{"compound": "Ti3Ni3Ga2B", "space_group": "Amm2", "method": "PBEsol", "energy of formation [eV/atom]": -0.39}
{"compound": "Pd3Ga2AlI2", "space_group": "I-4m2", "method": "PBE+D3(BJ)", "energy of formation [eV/atom]": -0.51}
{"compound": "TiMoSi4", "space_group": "Amm2", "method": "r2SCAN", "energy of formation [eV/atom]": -0.29}
{"compound": "WMo2N3", "space_group": "P-6m2", "method": "PET-MAD-S 1.6 (machine-learned potential)", "energy of formation [eV/atom]": -0.44}